Calculated properties

Calculations on the removal of one surface atom as H2O(g) on rearranged surface-fluorinated wz-ZnO(10-10) slab bearing F, with HF adsorbed at an areal density of 4.5 nm⁻² (1.34 nm² slab cell) with RPBE//r2SCAN+rVV10 (remark: not checked against measurements; a rebuilt layer, which a real surface needn't reach; an upper bound) yield a minimum removal energy over the sites sampled, any ligands coming from the surface of 0.63 eV.
With ωB97M-V//PBE0-D3(BJ), we obtain for the gas-phase reaction Sr(iPrCp)2 → Sr(iPrCp) + iPrCp (remark: not checked against measurements) an enthalpy of bond dissociation at 298 K of 381.7 kJ/mol, a ΔG_rxn at 298 K and 1 bar of 320 kJ/mol, a ΔG_rxn at 500 K and 1 bar of 275 kJ/mol and a ΔG_rxn at 700 K and 1 bar of 231 kJ/mol.
With ωB97X-D3(BJ), we obtain for gaseous [AlBr3]2 (name: aluminium tribromide dimer) a Hirshfeld atomic charge of each Al of 0.33 e, a lowest Br Hirshfeld atomic charge of -0.17 e and a most positive Hirshfeld charge on a single Br atom of 0.01 e.
With r2SCAN meta-GGA, we obtain for an O atom (bonded to 3 Ga; 2.44 Å from the defect) at an O vacancy holding one H (charge -1; as H on metal; the missing O was bonded to 4 Ga; nearest metals Ga at 1.9 Å, Ga at 2.1 Å, Ga at 2.2 Å, Ga at 2.3 Å and Ga at 3.2 Å) in a-Ga2O3 (remark: such values missed their lab check; a learned potential made the glass; metals trap two of the electrons, and in HSE06 such forms are almost never as stable as charge +1) a ¹⁷O quadrupolar coupling constant C_Q of -4.05 MHz and an electric field gradient asymmetry parameter of 0.87.
Calculations on the gas-phase dissociation SiMe2(OH)⁺ → SiMe(OH)⁺ + CH3 with ωB97M-V//ωB97X-D3(BJ) (remark: not checked against measurements) yield a fragmentation energy at 0 K of 4.25 eV.
With ωB97M-V//ωB97X-D3(BJ), we obtain for gaseous SnOI (name: iodooxotin) (remark: not checked against measurements) a first vertical ionization energy of 9.51 eV, an adiabatic ionisation potential (AIP) for forming the rearranged cation of 7.59 eV and an adiabatic electron affinity of 3.29 eV.
Calculations on Cl trapped at a vacancy of Si in RuSi [Pm-3m] (Cl next to 8 Ru and 6 Si) with RPBE on rescaled r2SCAN geometries (remark: not checked against measurements; the small cell strains the interstitial, raising its energy) yield an Eb of interstitial Cl to the vacancy (no ZPE, Eb > 0 for attraction) of 4.85 eV and an Eb(Cl–vacancy) for interstitial Cl (positive = bound, incl. r²SCAN ZPE) of 4.87 eV.
With r2SCAN on r2SCAN+rVV10 geometries, we obtain for a free-standing (010) film of 7 cation layers cut from brookite (Pbca) TiO2 (indexed on a 9.2 × 5.4 × 5.1 Å cell, bare) (remark: not checked against measurements; these methods wrongly put other TiO2 phases below rutile) a formation energy from the bulk rutile polymorph (P42/mnm) of 193.4 meV per cation and a ΔE_bulk of the parent crystal vs. rutile (P42/mnm) of -28.7 meV per cation.
With r2SCAN meta-GGA, we obtain for hydrogen interstitial near the heterointerface of an amorphous Al2O3 film on amorphous InGaZn4O7 (host a-Al2O3, depth from interface 1: 3.9 Å, bonded neighbors: 1 O at q = +1, 2 Al at q = -1) (remark: one site in one model; shallow levels aren't counted) a stable charge state q for any EF in the a-InGaZn4O7 gap of 1 e.
Calculations on the reaction WCl6* + B* → WCl5* + BCl* on W(110) with rev-vdW-DF2 (remark: this method missed its lab check; only an estimate, as no saddle converged; further bonds break past the saddle) yield an activation energy Ea (reference: reactants adsorbed separately) of 0.66 eV.
With RPBE//rev-vdW-DF2, we obtain for Ti(CH3)2Cp adsorbed on Si-terminated C54-TiSi2(111) (remark: the same calculation in rev-vdW-DF2 missed its lab check; some starts fell apart, so it may be short-lived) an energy of formation from Ti(s), CH4(g) and H2(g) of 7.40 eV.
Calculations on a Hf atom (in Cl3Hf; bonded to 3 Cl, and to Si of the surface) of the adsorbed product of the step Si-H* + HfCl4 → Si-HfCl3* + HCl on H-covered Si(100)-p(2×1) with all dimers doubly occupied (one H per dimer Si) (adsorbate coverage of 0.85 per nm²) with r2SCAN ΔSCF on r2SCAN+rVV10 geometries (remark: not checked against measurements; the product may have lower forms; less sure for a transition metal in a compound) yield a Hf 4f7/2 initial-state shift vs. Hf bound to 4 Cl in HfCl4(g) of -0.45 eV.